First-principles data

1. Tb3Cu4Ge4 [Immm]: DFT-r2SCAN enthalpy of formation -0.70 eV/atom
2. TaWMo [I4mm]: DFT-r2SCAN enthalpy of formation -0.15 eV/atom
3. Rb2MgSiS4 [Fddd]: r2SCAN+rVV10 enthalpy of formation -1.36 eV/atom
4. C3H7NO [P-1]: r2SCAN+rVV10 enthalpy of formation -0.31 eV/atom
5. C8H16MnN6O8 [P21/c]: r2SCAN+rVV10 enthalpy of formation -0.59 eV/atom
6. VTiB4 [Immm]: DFT-r2SCAN enthalpy of formation -0.94 eV/atom
7. Pt9Cr2Mg [P4/mmm]: DFT-r2SCAN enthalpy of formation -0.44 eV/atom
8. GaZn2NiBa [P4/mmm]: DFT-r2SCAN enthalpy of formation -0.28 eV/atom
9. KAuHfTe3 [P21/m]: r2SCAN+rVV10 enthalpy of formation -0.87 eV/atom
10. FeMg10O11 [P-1]: r2SCAN+U enthalpy of formation -2.90 eV/atom
11. Ag2TeSe2S [Cc]: r2SCAN+rVV10 enthalpy of formation -0.07 eV/atom
12. MgZnTe2 [Cm]: r2SCAN+rVV10 enthalpy of formation -0.76 eV/atom
13. CeOAt [P4/nmm]: r2SCAN+rVV10 enthalpy of formation -2.86 eV/atom
14. ScCdKCl6 [P-31c]: r2SCAN+rVV10 enthalpy of formation -2.12 eV/atom
15. Al3RhRu2Sc3 [P-62m]: DFT-r2SCAN enthalpy of formation -0.72 eV/atom
16. C20H20Cl4CuN14 [P-1]: r2SCAN+rVV10 enthalpy of formation 0.02 eV/atom